We ran ωB97X-D3(BJ) on the transition state of the gas-phase protolysis Ru(CH2CHCH2)2(cod) + HCOOH → Ru(CH2CHCH2)(HCOO)(cod) + CH3CHCH2 (singlet path; cod: 1,5-cyclooctadiene) and found that its bond-forming H···C distance is 1.52 angstrom and its MBO(H···C) for the bond being formed is 0.35. We ran ωB97X-D3(BJ) on the transition state of the gas-phase protolysis SiCl2(CH3)(N(CH3)2) + HCl → SiCl3N(CH3)2 + CH4 (S = 0 pathway) and found that its bond-forming H···C distance is 1.23 angstrom and its MBO(H···C) for the bond being formed is 0.52. When the TS of the protolysis Ga(C2H5)3(g) + CH3SH(g) → Ga(C2H5)2(CH3S)(g) + C2H6(g) (S = 0 pathway) is calculated with ωB97X-D3(BJ), the bond-forming H···C distance is 1.54 angstrom and the MBO(H···C) for the bond being formed is 0.27. When the TS of the protolysis Ga(C2H5)3(g) + CH3CH2OH(g) → Ga(CH3CH2O)(C2H5)2(g) + C2H6(g) (S = 0 pathway) is calculated with ωB97X-D3(BJ), the bond-forming H···C distance is 1.45 angstrom and the MBO(H···C) for the bond being formed is 0.39.